Simulation summary

We ran RPA@r2SCAN on Al3VO7 (R3m, no. 160) and found that its formation energy is -2.99 eV/atom.

We ran r2SCAN meta-GGA on Mg8SeTe7 (R3m, no. 160) and found that its formation energy is -1.10 eV/atom.

When NaLa2TlTe4 (P2/m, no. 10) is calculated with GGA-PBEsol, the formation energy is -1.21 eV/atom.

We ran OFR2 on MgZnGe (P6_3/mmc, no. 194) and found that its formation energy is -0.05 eV/atom.

When NiFe3O6 (Cmmm, no. 65) is calculated with r2SCAN+rVV10 (remark: not the ground state), the formation energy is -1.33 eV/atom.

When Ni2Al3 (I4/mmm, no. 139) is calculated with MACE-MPA-0 (machine-learned potential), the formation energy is -0.50 eV/atom. Experiment gives Ni2Al3 (P-3m1) a formation enthalpy of -67.5 kcal/mol (298 K).

We ran SevenNet-0 (machine-learned potential) on TaAg8 (I4/mmm, no. 139) and found that its formation energy is 0.17 eV/atom.

When Cs6BiSbTe6 (R3m) is calculated with HSE06 hybrid DFT (remark: doubtful: it includes the strain energy of another functional's geometry), the formation energy is -0.88 eV/atom.

When Hf4TiN4 (I4/m, no. 87) is calculated with MACE-MPA-0 (machine-learned potential), the formation energy is -1.65 eV/atom.

We ran GGA-PBEsol on Fe3PtCo4 (P4/mmm) and found that its formation energy is -0.02 eV/atom.

When RbKInSb (P-6m2) is calculated with r2SCAN meta-GGA, the formation energy is -0.32 eV/atom.

When MnFeCo20Cu2 (Amm2, no. 38) is calculated with SevenNet-0 (machine-learned potential), the formation energy is 0.03 eV/atom.